Computed values

Calculations on the reaction cyclo[CCH2CH2CHCHCH2CH2CH]* → cyclo[CCH2CH2CHCHCHCH2CH]* + H* on Al-terminated θ-CuAl2(001) with optB88-vdW//rev-vdW-DF2 (remark: the same calculation in rev-vdW-DF2 missed its lab check) yield an energy barrier for the surface reaction from the adsorbed initial state of 1.18 eV.
With r2SCAN+rVV10//rev-vdW-DF2, we obtain for the reaction CH3CH* → CH2CH* + H* on Si-terminated TiSi(210) (axes b < c < a) (remark: the same calculation in rev-vdW-DF2 missed its lab check) an energy barrier for the surface reaction from the adsorbed initial state of 0.68 eV.
With optB88-vdW//rev-vdW-DF2, we obtain for Ru(c-C(CH2)CHCHCHCH)* → Ru* + c-C(CH2)CHCHCHCH* on Ru(0001) (remark: the same calculation in rev-vdW-DF2 missed its lab check; DFT didn't follow the whole path) an energy barrier for the surface reaction from the adsorbed initial state of 0.46 eV.
Calculations on AlF3* → AlF2* + F* on Mo(321) with RPBE//rev-vdW-DF2 yield an energy barrier for the surface reaction from the adsorbed initial state of 0.26 eV and an energy of the activated complex relative to the reactant in the gas phase of -1.70 eV.